At the r2SCAN level, MgZnO2:Ge (Pmc2₁, No. 26) with Ge substituting for 3.12% of the Mg (6.6×10²⁰ cm⁻³) (ordered alloy, periodic array of neutral dopants, at the undoped r2SCAN lattice, site symmetry m) (remark: not checked against measurements) shows a ⟨d_NN⟩ around Ge of 2.151 Å, a length of the shortest bond to germanium of 1.943 Å, a maximum nearest-neighbour distance of Ge of 2.759 Å, a Ge offset from the regular lattice position of 0.14 Å and an avg. NN bond length of the replaced host atom (undoped) of 1.964 Å.